| Formula | Case | Method | Remark | log10(θ) at adsorption-desorption equilibrium for the intact molecule, 250 °C, reactions ignored |
|---|---|---|---|---|
| clean copper (111) surface | bis(ethylcyclopentadienyl)ruthenium adsorbed on a full inhibitor layer of acetic acid (bound by AcOH → C2H3O2* + ½ H2; 6.7 per nm²), less one molecule per cell,, 1.48 nm² periodic slab, gas held at 10 Pa | transition-state theory on r2SCAN+rVV10 | not checked against measurements; with estimated vibrations | -8.1 |
| methylated amorphous SiO2 (a model of SiOCH), with 2.8 Si-CH3 and 1.4 OH per nm², carrying the product of O-H* + RuCpEt(CO)2 → O-RuEt(CO)2* + CpH | H2 adsorbed, 1.45 nm² periodic slab, gas held at 10 Pa | transition-state theory on r2SCAN+rVV10 | not checked against measurements; one patch of a glass that a learned potential made; the adsorbed molecule has a nearly broken bond; the slab may have a lower form | -10.3 |
| amorphous Si3N4, surface groups: 4.3 NH2/nm² + 4.3 NH/nm² | Mo(CO)6 adsorbed on a full inhibitor layer of benzenethiol (bound by PhSH + NH2* → C6H5S* + NH3; 3.4 per nm²), less one molecule per cell,, 1.16 nm² periodic slab, gas held at 10 Pa | transition-state theory on r2SCAN+rVV10 | not checked against measurements; one patch of a glass that a learned potential made; the slab has a lower form; with estimated vibrations | -8.6 |
| amorphous Al2O3 surface bearing 7.2 OH groups per nm² | (tert-butyl)(dimethylamino)dimethylsilane adsorbed, 1.11 nm² periodic slab, gas held at 10 Pa | transition-state theory on ωB97M-V//r2SCAN+rVV10 | not checked against measurements; one patch of a glass that a learned potential made; the slab has a lower form | -5.2 |
| clean tungsten (110) surface | trimethoxy(propyl)silane adsorbed, 1.13 nm² periodic slab, gas held at 10 Pa | transition-state theory on r2SCAN+rVV10 | the adsorbed molecule has a nearly broken bond | 0.0 |
| clean ruthenium (0001) surface | (benzene)(1,3-cyclohexadiene)ruthenium adsorbed on a full inhibitor layer of acetylacetone (enol) (bound by Hacac → C5H7O2* + ½ H2; 2.5 per nm²), 1.57 nm² periodic slab, gas held at 10 Pa | transition-state theory on rev-vdW-DF2//r2SCAN+rVV10 | not checked against measurements; with estimated vibrations | -7.5 |